Q: What does r2SCAN on r2SCAN+rVV10 geometries give for a (110) slab in vacuum with 10 cation layers cleaved from bulk rock-salt GaN (space group Fm-3m) (2 by 2 cell, each surface having taken up 3 H2O for every 50 Å²) (remark: not checked against measurements)?
A: The energy of the crystal that it was cut from relative to the bulk wurtzite (P63mc) phase is 929.5 meV per cation.